Computed values

When As hopping along Si⁰-Si²⁺-O at a Si(110)/SiO2 interface, model A (entry 40: Si-Si 2.33 Å, Si-O-Si 145°) at +3.0% strain with charge +1 is calculated with PET-MAD (a learned potential), the reaction energy ΔE for the diffusion step is 0.656 eV and the activation barrier Ea for the diffusion jump is 1.74 eV.
When P diffusion along the Si⁰–Si³⁺–CH2 pathway (CH2 in place of O) at the Si(110)/SiO2 interface (model A, entry 19, Si–Si bond length 2.37 Å, Si–O–Si bond angle 139°) under +5.7% strain is calculated with PET-MAD (a learned potential), the reaction energy ΔE for the diffusion step is 0.893 eV and the activation barrier Ea for the diffusion jump is 1.66 eV.
We ran PET-MAD (a learned potential) on Li jump via Si(0)-Si(3+)-O (thick Si(001)/SiO2 interface, model H, entry #22, r(Si-Si) = 2.42 Å, θ(Si-O-Si) = 142°) and found that its reaction energy ΔE for the diffusion step is 0.245 eV and its activation barrier Ea for the diffusion jump is 0.263 eV.
We ran PET-MAD (a learned potential) on Si hopping along Si⁰-Si³⁺-O at a Si(110)/SiO2 interface, model D (entry 18: Si-Si 2.36 Å, Si-O-Si 129°) at +3.0% strain and found that its reaction energy ΔE for the diffusion step is 0.536 eV and its activation barrier Ea for the diffusion jump is 1.24 eV.